At the DFT (r2SCAN) level, YbBiO2I (space group P2_1/m) shows a ΔE_hull of 173 meV atom⁻¹, a cohesive energy of 4.20 eV per atom, a density of 7.85 g/cm³ and a formation energy E_f calculated with spin–orbit coupling (SOC) of -1.875 eV per atom.

According to hybrid DFT (HSE06), MgCrPuO6 (space group P2_1/c) has a calculated direct band gap of 2.51 eV.